Calculations on the etch step (*N)(*O)2Si(NH2) + HF(g) → (*N)(*O)SiF(NH2) + *OH (HF breaking the Si-O back bond) on amorphous Si₂N₂O surface bearing 1.7 NH₂ groups, 3.4 OH groups and 3.4 NH groups per square nanometer (at the Si atom initially bonded to two O (1.63, 1.64 Å) and two N (1.71, 1.72 Å), 1.63 Å bond cleaved, 1.18 nm² surface cell) with r2SCAN+rVV10 (remark: its edge-sharing tetrahedra may be unusually reactive; one patch of a glass that a learned potential made; one site of one small amorphous model; the surface is metastable, as it has a lower form) yield a Si–F distance of the newly created bond at the product geometry of 1.59 angstrom and an O–H distance of the newly created bond at the product geometry of 0.97 angstrom.

With r2SCAN+rVV10, we obtain for the etch step (*Si)GeF3 → *SiF + GeF2(g) (GeF2 leaving) on Si(111), with one H on each top Si atom (1.15 nm² cell) a Si–F distance of the newly created bond at the product geometry of 1.62 angstrom.

With r2SCAN+rVV10, we obtain for the etch step (*GeH)(*Si)2Si(OH) + HF(g) → (*GeH)(*Si)2SiF + H2O(g) (HF replacing OH) on dimer-reconstructed (100) face of Si₀.₅Ge₀.₅ with OH bound to each dimer's silicon atom and H to its germanium partner, alternating sides along the row (Si site with initial bond lengths Si–O 1.66 Å, Si–Si 2.35 and 2.36 Å, Si–Ge 2.47 Å, cleavage of the 1.66 Å bond, 1.22 nm² surface cell) (remark: one random arrangement of the alloy) a Si–F distance of the newly created bond at the product geometry of 1.62 angstrom.

With r2SCAN+rVV10, we obtain for the etch step (*O)2SiF2 + HF(g) + H2O(g) → (*O)SiF3 + *OH + H2O(g) (HF breaking the Si-O back bond, with H2O as the proton's relay; once the site has reacted with 1 HF) on amorphous SiO2 with 4.1 F per nm² (at the Si that starts bonded to F at 1.56, F at 1.57, O at 1.60 and O at 1.60 Å, whose 1.60 Å bond breaks, 1.45 nm² cell) (remark: one patch of a glass that a learned potential made; one site of one small amorphous model; the surface is metastable, as it has a lower form) a Si–F distance of the newly created bond at the product geometry of 1.56 angstrom and an O–H distance of the newly created bond at the product geometry of 0.97 angstrom.